With vdW-DF2, we obtain for Al2 In1 N1 P2 (100) (space group Imm2, No. 44) (d_slab = 9.4 Å) (remark: doubtful: it includes the strain energy of another functional's geometry) a surface formation energy of 0.97 J/m^2. With DFT-LDA, we obtain for the (110) surface of MgZrNi2 (space group Fm-3m) (8.7 Å film) (remark: doubtful: it includes the strain energy of another functional's geometry) a surface formation energy of 1.71 J/m^2. With r2SCAN meta-GGA, we obtain for Bi1 Gd1 O4 (001) (space group P2₁/c, No. 14) (d_slab = 7.7 Å) a surface formation energy of 1.17 J/m^2. Calculations on half-Heusler LiMgN (110) (d_slab = 8.8 Å) with GGA-PBEsol yield a surface formation energy of 1.45 J/m^2.